Computed values

Compound & Case & Method & Wiberg index W_Ni–F & Ni–OH Wiberg bond index & Nickel–water Wiberg bond order (WBO) \\
\hline
[NiF(OH)(H₂O)₄] (solvent: water) & six-coordinate octahedral, total spin 1 & ωB97M-V/SMD//B3LYP-D4 with no outer waters & 0.19 & 0.26 & 0.14 \\